Rh4SbTe3 (space group P63/mmc) was studied in r²SCAN, where its mean linear thermal expansion at 300 K in the full quasi-harmonic approximation by r2SCAN equals 13.8 10⁻⁶/K and its share of the positive part of the expansion at 300 K that modes with a negative Grüneisen parameter cancel, by r2SCAN equals 0.00 %. CoVScB6 (space group Pmma, orthorhombic) was studied in r²SCAN, where its mean linear thermal expansion at 300 K in the full quasi-harmonic approximation by r2SCAN equals 6.5 10⁻⁶/K and its share of the positive part of the expansion at 300 K that modes with a negative Grüneisen parameter cancel, by r2SCAN equals 0.00 %. Within r²SCAN, Fe4Ni3PtSi16 (space group P4/mmm) is found to have a mean linear thermal expansion at 300 K in the full quasi-harmonic approximation by r2SCAN of 9.2 10⁻⁶/K and a share of the positive part of the expansion at 300 K that modes with a negative Grüneisen parameter cancel, by r2SCAN of 0.00 %. Within r²SCAN, Ti4NbAl (space group P21/m) is found to have a mean linear thermal expansion at 300 K in the full quasi-harmonic approximation by r2SCAN of 8.3 10⁻⁶/K and a share of the positive part of the expansion at 300 K that modes with a negative Grüneisen parameter cancel, by r2SCAN of 0.00 %. Within r²SCAN, CaSeO4 (space group I41/a) is found to have a mean linear thermal expansion at 300 K in the full quasi-harmonic approximation by r2SCAN of 15.4 10⁻⁶/K and a share of the positive part of the expansion at 300 K that modes with a negative Grüneisen parameter cancel, by r2SCAN of 0.00 %. Ti3NaN4 (space group R-3m, rhombohedral) was studied in r²SCAN, where its mean linear thermal expansion at 300 K in the full quasi-harmonic approximation by r2SCAN equals 12.9 10⁻⁶/K, its share of the positive part of the expansion at 300 K that modes with a negative Grüneisen parameter cancel, by r2SCAN equals 0.00 %, its lowest thermal expansion in any direction at 300 K by r2SCAN equals 11.5 10⁻⁶/K and its highest thermal expansion in any direction at 300 K by r2SCAN equals 12.1 10⁻⁶/K. BeWB (space group P6_3/mmc, hexagonal) was studied in r²SCAN, where its mean linear thermal expansion at 300 K in the full quasi-harmonic approximation by r2SCAN equals 6.2 10⁻⁶/K and its share of the positive part of the expansion at 300 K that modes with a negative Grüneisen parameter cancel, by r2SCAN equals 0.00 %. Be19B2C9 (space group P6_3mc, hexagonal) was studied in r²SCAN, where its mean linear thermal expansion at 300 K in the full quasi-harmonic approximation by r2SCAN equals 7.2 10⁻⁶/K and its share of the positive part of the expansion at 300 K that modes with a negative Grüneisen parameter cancel, by r2SCAN equals 0.00 %. PdFe4Nb5 (space group C2/m, monoclinic) was studied in r²SCAN, where its mean linear thermal expansion at 300 K in the full quasi-harmonic approximation by r2SCAN equals 7.5 10⁻⁶/K and its share of the positive part of the expansion at 300 K that modes with a negative Grüneisen parameter cancel, by r2SCAN equals 0.00 %. WScMgNaO6 (space group P2_1, monoclinic) was studied in r²SCAN, where its mean linear thermal expansion at 300 K in the full quasi-harmonic approximation by r2SCAN equals 10.9 10⁻⁶/K, its share of the positive part of the expansion at 300 K that modes with a negative Grüneisen parameter cancel, by r2SCAN equals 0.00 %, its lowest thermal expansion in any direction at 300 K by r2SCAN equals 6.8 10⁻⁶/K and its highest thermal expansion in any direction at 300 K by r2SCAN equals 13.9 10⁻⁶/K. Rh4As3 (space group Pnma, orthorhombic) was studied in r²SCAN, where its mean linear thermal expansion at 300 K in the full quasi-harmonic approximation by r2SCAN equals 10.1 10⁻⁶/K and its share of the positive part of the expansion at 300 K that modes with a negative Grüneisen parameter cancel, by r2SCAN equals 0.00 %.